DFT results

In₂Se₅ (C2/c); r2SCAN+rVV10; rigidity modulus 10 GPa; Young modulus 26 GPa
Li₂ZnGeSe₂S₂ (Pmn2₁); DD-r2SCANH with spin-orbit coupling; calculated bandgap energy 3.59 eV
Ac₃TlO(211) surface (Pm-3m); r2SCAN+rVV10; surface energy γ 0.92 J/m2
Ag₂MgGeTe₄(001) surface (I-42m); r2SCAN+rVV10; surface energy γ 0.34 J/m2
Sr₂Mg₃Se₅ (P2/m); r2SCAN+rVV10; rigidity modulus 20 GPa; Young modulus 51 GPa
YAgBr₄(311) surface (Cmmm); DFT (r2SCAN) (remark: perhaps lowered by a distortion); surface energy γ 0.18 J/m2
HfPt₃ (R-3m); DFT (r2SCAN); calculated density 19.76 g cm⁻³; decomposition energy (negative if stable) 10 meV/atom; cohesive energy per atom 7.00 eV per atom; Fermi-level density of states 0.16 per eV per atom
Ta5Re2Se2 (I4/mmm); rev-vdW-DF2; average volume per atom 18.0 A^3/atom